Calculated properties

When Ca5Pd6Ge6 [Im-3m, no. 229] (relaxed using the r2SCAN functional) is calculated with LAK + Boltzmann transport with a constant relaxation time (remark: the same calculation in r2SCAN missed its lab check on Hall coefficients for a constant mean free path; the mean Hall coefficient's sign depends on the scattering that is assumed), the ordinary RH (295 K, B → 0) is -0.475 ×10⁻¹⁰ m³/C.
We ran r2SCAN molecular dynamics on one impact of a neutral 35 eV Ar atom on rearranged form of amorphous SiO2 with F (incident along the normal, on a line that passes 0.56 Å from F 1.4 Å below the top and 0.92 Å from Si 2.3 Å below the top, slab at 0 K, at the moment of the greatest force on the projectile) (remark: the total energy wasn't well conserved; one trajectory, not a mean; a learned potential made the glass) and found that its kinetic energy carried by the projectile is 17.79 eV.
We ran a collision-limit estimate on r2SCAN-D4//PBE0-D3(BJ) on the gas-phase reaction TiCp2(NMe2)2 → TiCp2(NMe2) + NMe2 (remark: not checked against measurements) and found that its upper bound on log10(k∞/s⁻¹) at 200 °C is 0.6, its upper bound on log10(k∞/s⁻¹) at 300 °C is 4.0 and its upper bound on log10(k∞/s⁻¹) at 400 °C is 6.3.
We ran r2SCAN-D4//ωB97X-D3(BJ) on gaseous Rh(EtCp)(CO)2 (name: dicarbonyl(ethylcyclopentadienyl)rhodium) (remark: not checked against measurements) and found that its vertical ionisation energy (VIE) is 7.42 eV, its AIE is 7.22 eV, its adiabatic electron affinity (EA_a) is 0.74 eV and its vertical photodetachment energy of the anion is 1.38 eV.
When a coherent epitaxial Zn film on Al(110) is calculated with r2SCAN+rVV10 (remark: this method missed its lab check on wetting; two layers have merged into one denser, buckled layer), the ΔEf (ML 3) per atom vs. unstrained bulk metal is -0.06 eV.
We ran CCSD(T)//ωB97X-D3(BJ) on the gas-phase ion-pair formation e⁻ + BH2Me → BH2⁺ + CH3⁻ + e⁻ (remark: not checked against measurements) and found that its minimum energy thermochemically required for the reaction at 0 K is 12.62 eV.
When the reaction Ti(CH3)2(Cp)* → Ti(CH3)2* + (Cp)* on Si-terminated C49-TiSi2(021) (axes a < c < b) is calculated with r2SCAN+rVV10//rev-vdW-DF2 (remark: the same calculation in rev-vdW-DF2 missed its lab check), the intrinsic activation energy of the surface step, from the adsorbed reactant is 1.79 eV.
We ran harmonic transition-state theory on rev-vdW-DF2 on the reaction Al(CH3CH(CH2)CH3)Cl* → Al(CH3CH(CH2)CH3)* + Cl* on Al/Co-terminated CoAl(110) (remark: this method missed its lab check on barriers) and found that its 200 °C forward rate constant, log10(k/s⁻¹) is 10.5, its 300 °C forward rate constant, log10(k/s⁻¹) is 10.8, its 400 °C forward rate constant, log10(k/s⁻¹) is 11.1 and its common logarithm of the rate constant of the back reaction in s⁻¹ per site, at 300 °C and unit coverages is 9.1.
When the gas-phase ion-pair formation e⁻ + AsMe2(NCO) → AsMe2⁺ + NCO⁻ + e⁻ is calculated with PBE0-D3(BJ)//ωB97X-D3(BJ) (remark: not checked against measurements), the minimum energy thermochemically required for the reaction at 0 K is 7.93 eV.
We ran r2SCAN on HSE06 geometries on a vacancy of O next to a vacancy of Zr in HfZrO4 [Pc] (polar orthorhombic phase, Hf and Zr in alternate (001) planes, charge -1, spin 1/2, on the O site with 1 Hf and 2 Zr at a mean 2.11 Å, about C1 symmetry, nucleus: O with 2 Hf at 2.10 to 2.11 Å and 1 Zr at 2.11 Å, 2.7 Å from the atom with the most spin) (remark: this charge is never the stable one; in a test radical the isotropic part was over 25% off the all-electron value) and found that its ¹⁷O isotropic hyperfine coupling constant is -7.29 MHz and its ¹⁷O axial hyperfine parameter b with A∥ = a + 2b is -4.76 MHz.
When Mg-doped stepped Mo(321) (one substitutional dopant in the top plane) is calculated with BEEF-vdW on rescaled rev-vdW-DF2 geometries (remark: the same calculation in rev-vdW-DF2 missed its lab check on pure metals), the substitution energy E_sub (Mg on the Mo site, elemental solid reference states) is -0.74 eV and the E_seg (vs. equivalent site 4.0 Å deep, negative when this site is preferred) is -1.52 eV.
We ran scalar-relativistic r2SCAN on a homonuclear pair of neutral rhenium atoms in isolation (most stable electronic state found) and found that its HOMO level at 1 Å separation is -4.53 eV, its HOMO level at 1.1 Å separation is -4.36 eV, its HOMO level at 1.2 Å separation is -4.22 eV, its HOMO level at 1.3 Å separation is -3.88 eV, its HOMO level at 1.4 Å separation is -3.42 eV and its HOMO level at 1.5 Å separation is -3.63 eV.
When Ga_Zn in ordered inverse spinel zinc orthostannate [P4122, no. 91] (at the 4a Wyckoff position with 6 O nearest neighbours, average distance 2.13 Å) is calculated with DD-RSH-CAM, the d_min(Ga–O), q = +1 is 1.95 Å and the Ga off-site displacement, q = +1 is 0.04 Å.
When gaseous Pt(CO)2(CNMe)⁺ (doublet, cation of: dicarbonyl(methyl isocyanide)platinum) is calculated with ωB97X-D3(BJ), the highest spin population of a single coordinated CO from Hirshfeld analysis is 0.11 and the Hirshfeld spin population on the methyl isocyanide ligand is 0.08.
When Si-Si bond oxidation by peracetic acid in water (Si cluster model SiH2(OH)-SiH(SiH3)2) (1 M etchant, +3 explicit H2O, multi-step oxidation) is calculated with PBE0-D3(BJ)/SMD//B3LYP-D4 (remark: this method missed its lab check; in ωB97M-V/SMD it lies below a neighboring minimum, so is no barrier from that side), the Gibbs energy of activation for TS1 measured from the separated reactants (Si-O formation and H transfer, 25 °C) is 66.6 kJ mol⁻¹ and the Gibbs free energy change from the isolated reactants to the second transition state (hydrogen transfer) at 25 °C is 66.6 kJ mol⁻¹.
We ran r2SCAN meta-GGA on a Ga atom (bonded to 4 O; 2.68 Å from the defect) at an O vacancy holding two H (charge 0; as two H on metals; the missing O was bonded to 2 Ga and 1 Zn; nearest metals Zn at 1.7 Å, Ga at 2.0 Å, Ga at 2.7 Å, Zn at 2.8 Å and Zn at 3.5 Å) in amorphous InGaZnO4 of low density (5.24 g/cm³) (remark: not checked against measurements; a learned potential made the glass; includes a lasting rearrangement of the glass; with the core hole its sign may differ) and found that its initial-state contribution to the Ga 1s binding energy shift from the average over Ga atoms in the defect-free film is 0.54 eV and its Ga 1s binding energy shift without final-state effects, relative to the same atom in the absence of the defect is 0.52 eV.